DFT results

[r2SCAN+rVV10] Au2Sb3Xe2F19 (P-1), (01-1) surface plane, half a plane of F termination above F, half a plane of F and Sb: average surface stress (fxx + fyy)/2 (positive in tension) = 0.2 N/m
[r²SCAN] Ga2NiZr (I4mm), (110) surface plane, half a plane of Ni2Ga4 termination above Zr: average surface stress (fxx + fyy)/2 (positive in tension) = 2.4 N/m
[r2SCAN+U] VO2 (Pca2_1), (010) surface plane, O termination above V, O and O: average surface stress (fxx + fyy)/2 (positive in tension) = -1.8 N/m
[r²SCAN] MoZrSc2O8 (Cmmm), (112) surface plane, O termination above 3 O: average surface stress (fxx + fyy)/2 (positive in tension) = -0.1 N/m